DFT results

Compound	Method	Remark	Formation energy [eV/atom]
melt-quenched amorphous 33.3La2O3·57.3SiO2·9.3TiO2	r2SCAN meta-GGA	a learned potential made the glass	-3.373
amorphous Al57Y36Si7 oxide	r2SCAN meta-GGA	a learned potential made the glass	-3.371
melt-quenched amorphous 78SiO2·22La2O3	r2SCAN meta-GGA	a learned potential made the glass	-3.211
melt-quenched amorphous Ga11Ge11.5As24S53.5	r2SCAN+D3	a learned potential made the glass	-0.276
melt-quenched amorphous Si0.45Ta0.45Ti0.1O1.255N0.647	r2SCAN meta-GGA	a learned potential made the glass	-2.222
melt-quenched amorphous Ge18S82	r2SCAN+D3	a learned potential made the glass	-0.116
melt-quenched amorphous 27.6Al2O3·42.5SiO2·15.7La2O3·14.2Ta2O5	r2SCAN meta-GGA	a learned potential made the glass	-3.17
melt-quenched amorphous Si20As15S65	r2SCAN+D3	a learned potential made the glass	-0.428
melt-quenched amorphous 31.8Al2O3·31.8Ta2O5·18.2La2O3·18.2SiO2	r2SCAN meta-GGA	a learned potential made the glass	-3.183
melt-quenched amorphous Si0.72Al0.2Y0.08O1.353N0.338	r2SCAN meta-GGA	a learned potential made the glass	-2.578
melt-quenched amorphous Ga12Si15S73	r2SCAN+D3	a learned potential made the glass	-0.438